Computed values

Task: estimate the r²SCAN result for an O atom (bonded to 1 In and 2 Zn; 3.53 Å from the defect) at an O vacancy (charge 0; the missing O was bonded to 1 Ga and 3 Zn; nearest metals Zn at 1.7 Å, Ga at 1.8 Å, Zn at 2.2 Å, Zn at 3.3 Å and Zn at 3.5 Å) in amorphous InGaZnO4 of low density (5.53 g/cm³) (remark: not checked against measurements; a learned potential made the glass; with the core hole its sign may differ).
Answer: O 1s binding energy shift without final-state effects, relative to the O average in the defect-free film -0.52 eV and ΔE_B(O 1s, initial state) with respect to the same site in the defect-free cell 0.19 eV